First-principles data

Calculations on the reaction Si-H* + SiMe3(NMe2) → Si-SiMe3* + HNMe2 (SiMe3(NMe2) = (dimethylamino)trimethylsilane) on (0001) face of beta-Si3N4 carrying 6.0 silicon-hydrogen bonds and 6.0 NH groups per square nanometre (surface cell area 1.50 nm², p = 10 Pa) with transition-state theory on optB88-vdW//r2SCAN+rVV10 (remark: r2SCAN+rVV10 missed its lab check on sticking probabilities; with estimated vibrations) yield a common logarithm of the forward reaction rate coefficient (per second, from the adsorbed state) at 250 °C of -14.3.
Calculations on the reaction MoO2Cl2 → MoO2Cl2* (between the inhibitors) at a full inhibitor layer of butylamine (bound by BuNH2 → C4H10N* + ½ H2; 5.9 per nm²), less one molecule per cell, on Mo (110), bare (surface cell area 1.54 nm², p = 10 Pa) with transition-state theory on optB88-vdW//r2SCAN+rVV10 (remark: not checked against measurements; from a constrained structure, not a true saddle; the adsorbed precursor is ionized, so this holds only at about one per cell; the inhibitors move aside, over an unknown barrier; the top may be a constrained point on the way into the layer; with estimated vibrations) yield a common logarithm of the forward reaction rate coefficient (per second, from the adsorbed state) at 400 °C of 1.8.